When an isolated Mo adatom on Ru(0001) under 1.5% biaxial compressive strain is calculated with transition-state theory on RPBE with r2SCAN+rVV10's prefactor (remark: not checked against measurements), the adatom hop rate per path along the easy diffusion direction at 25 °C is 1800 s⁻¹, the adatom hop rate per path along the easy diffusion direction at 100 °C is 130000 s⁻¹, the adatom hop rate per path along the easy diffusion direction at 250 °C is 1.7e+07 s⁻¹ and the adatom hop rate per path along the easy diffusion direction at 400 °C is 2.5e+08 s⁻¹.